DFT results

With PET-OMat-S (machine-learned potential), we obtain for Ga2AlP3 [P63mc] an average volume per atom of 21 Å3/atom.

Calculations on BaMgSe2O6 [R-3, rhombohedral] with r2SCAN meta-GGA yield an average volume per atom of 15 Å3/atom.

With DFT (PBEsol), we obtain for Ca2ZnAl [Cmcm] an average volume per atom of 24 Å3/atom.

Calculations on Zr6PtSi2 [P-62m, hexagonal] with DFT (PBEsol) yield an average volume per atom of 19 Å3/atom.

Calculations on In3Ga2AlSb6 [Pmm2, orthorhombic] with PET-OMat-S (machine-learned potential) yield an average volume per atom of 33 Å3/atom.

Calculations on CsRb2InBr4 [P2/m, monoclinic] (+3.6% uniaxial strain along [010]) with r2SCAN meta-GGA yield an average volume per atom of 42 Å3/atom.

Calculations on Sc2HfGa5 [I4mm, tetragonal] with DFT-LDA yield an average volume per atom of 17 Å3/atom.

Calculations on AlBP2 [P3m1, trigonal] (+1% uniaxial strain along [11-20]) with PET-MAD-S 1.6 (machine-learned potential) yield an average volume per atom of 16 Å3/atom.

With r²SCAN+D3(BJ), we obtain for In2AlBP4 [I-42m, tetragonal] an average volume per atom of 20 Å3/atom.

With r2SCAN meta-GGA, we obtain for K4ICl7 [P1, triclinic] an average volume per atom of 35 Å3/atom.

Calculations on SnP (tin monophosphide) [R-3m, rhombohedral] with DFT-LDA yield an average volume per atom of 26 Å3/atom.

Calculations on Zn4S2SeTe [I-42m, tetragonal] with DFT (PBEsol) yield an average volume per atom of 22 Å3/atom.

Calculations on LaPdZn2Si [Imm2, orthorhombic] with HSEsol yield an average volume per atom of 18 Å3/atom.

With PET-OMat-S (machine-learned potential), we obtain for Mg2Zn2S3Se [P3m1, trigonal] an average volume per atom of 23 Å3/atom.

Calculations on SnBr2I2 [C2/c] (at 3 GPa) with rVV10 yield an average volume per atom of 34 Å3/atom.

With AM05, we obtain for Zn2SSe [R3m, rhombohedral] an average volume per atom of 21 Å3/atom.